DFT results

Nb4Mn4Ni4Al3Ga (P-43m) was studied in hybrid DFT (HSE06) (remark: doubtful: it includes the strain energy of another functional's geometry), where its mixing enthalpy with respect to F-43m NbMnNiAl and F-43m NbMnNiGa equals -0.268 meV/atom.